DFT results

With DFT (r2SCAN), we obtain for hexagonal PdBaNaH3 (space group P63/mmc, No. 194) an average on-site harmonic force constant for sodium of 40 N/m, an average on-site harmonic force constant for barium of 62 N/m, an average on-site harmonic force constant for palladium of 103 N/m and an average on-site harmonic force constant for hydrogen of 50 N/m.